Calculated properties

1. cubic Ga3Na3O12Te2 [Ia-3d, No. 230]: DD-r2SCANH with spin-orbit coupling calculated electronic band gap 5.6 eV
2. monoclinic Ag40S32Sb7Y [Cm, No. 8]: r2SCANh calculated electronic band gap 1.5 eV
3. tetragonal Ca2GaN4P [I-4, No. 82]: DFT-r2SCAN calculated electronic band gap 4.3 eV
4. triclinic Ag16Al15S24ScSe8 [P1, No. 1]: r2SCANh calculated electronic band gap 3.0 eV
5. SnGe3O8 [P3221]: DFT-HSE06 calculated electronic band gap 4.7 eV
6. tetragonal Al2CaTe4 [P4/nbm, No. 125]: HSEsol calculated electronic band gap 2.0 eV
7. phenacite-type Ge3N4: DFT-HSE06 calculated electronic band gap 3.6 eV
8. orthorhombic Lu2SSe2 [Fddd, No. 70]: DFT-HSE06 calculated electronic band gap 2.0 eV